Computed values

At the GW (G0W0 from PBE) level, rock-salt cesium bromide (at a pressure of 2 GPa) shows a calculated minimum direct band gap of 7.127 eV. Measurements on CsBr (CsCl type, Pm-3m) at ambient pressure find a band gap of 7.3 eV (mostly low-temperature values).